At the LAK with a full core hole on r2SCAN geometries level, an O atom (neighbours Ga at 1.87 Å (which has 4 O), Ga at 1.90 Å (4 O), In at 2.13 Å (5 O); 2.42 Å from the defect) at an O vacancy (charge +2; the missing O was bonded to 3 In and 1 Ga; nearest metals In at 2.2 Å, Ga at 2.4 Å, In at 2.4 Å, In at 2.6 Å and Ga at 3.4 Å) in InGaZnO4 in the amorphous phase (broadening = 1 eV, energy calibrated to expt. ZnO peak) (remark: not checked against measurements; a learned potential made the glass) shows an absolute height of the 1st of 3 peaks in the oxygen K-edge absorption spectrum of 1.09 Mb, a σ_peak (O K-edge, 2nd of 3 peaks) of 1.12 Mb and an oxygen K-edge X-ray absorption cross section at peak 3 of 3 of 0.66 Mb.